Calculated properties

the intermediate species in Ga–N bond rupture via H3PO4 attack on Ga(NH2)2(NH3)-NHGa(NH2)2(NH3) (a molecular model of GaN) in aqueous medium (3 further explicit waters, etchant at 1 mol/L, a path on which the metal first binds the new group; at this point: with the bond whole and a new group other than water on the metal) was studied in ωB97M-V/SMD//B3LYP-D4, where its bond order (Wiberg) of the Ga–N linkage to the departing fragment equals 0.44, its IAO charge on the central Ga atom equals 1.20 e and its q_IAO(leaving N) equals -0.92 e.

the intermediate in the aqueous cleavage of the Ga-N bond of Ga(NH2)2(NH3)-NHGa(NH2)2(NH3) (a cluster model of GaN) by HF (3 further explicit waters, etchant at 1 mol/L, a path on which the metal first binds the new group; at this point: with the bond whole and a new group other than water on the metal) was studied in ωB97M-V/SMD//B3LYP-D4, where its bond order (Wiberg) of the Ga–N linkage to the departing fragment equals 0.47, its IAO charge on the central Ga atom equals 1.21 e and its q_IAO(leaving N) equals -0.92 e.

Within ωB97M-V/SMD//B3LYP-D4, the GaN model cluster GaF2(H2O)-NHGa(OH)2(H2O) at the first transition state of its gallium–nitrogen bond cleavage by H3PO4 in aqueous medium (3 further explicit waters, etchant at 1 mol/L, a path on which the metal first binds the new group; at this point: Ga-O forms) is found to have a bond order (Wiberg) of the Ga–N linkage to the departing fragment of 0.54, an IAO charge on the central Ga atom of 1.42 e, a q_IAO(leaving N) of -0.95 e and a WBI of the forming Ga–O bond of 0.12.

Within ωB97M-V/SMD//B3LYP-D4, the first transition state in the aqueous cleavage of the Ga-N bond of GaF2(H2O)-NHGa(OH)2(H2O) (a cluster model of GaN) by HCl (3 further explicit waters, etchant at 1 mol/L, its parts already together, a path on which the metal first binds the new group; at this point: Ga-Cl forms) is found to have a bond order (Wiberg) of the Ga–N linkage to the departing fragment of 0.53, an IAO charge on the central Ga atom of 1.34 e, a q_IAO(leaving N) of -0.95 e and a WBI of the forming Ga–Cl bond of 0.27.